| formula | symmetry | theory | remark | mixing energy relative to PbSnSe2 and PbSnTe2 in the P21/m structure [meV atom⁻¹] |
|---|---|---|---|---|
| Pb2Sn2TeSe3 | Cm | PET-OMAD-S (machine-learned potential) | doubtful: it includes the strain energy of another functional's geometry | 27.28 |